Computed values

Ta3N2 (P63/mcm) by r2SCAN -> net spin moment 0.0 μB per atom
rhombohedral Be₄NiO₅ (R3m) by r2SCAN -> density 3.90 g/cm³, energy relative to competing phases 99 meV per atom, cohesion energy 5.92 eV per atom
triclinic Ag₄Cu₅O₁₀ (P1̄), double counting: fixed, bands: r2scan, kelvin: 600 by r2SCAN+DMFT at 600 K with a fixed double counting -> share of the density of states projected onto magnetic ions at the poorer gap edge in dynamical mean-field theory (0 if there is no gap or a wide band sets it) 0.00 %
cubic ZrW (Fd3̄m) by r2SCAN -> net spin moment 0.0 μB per atom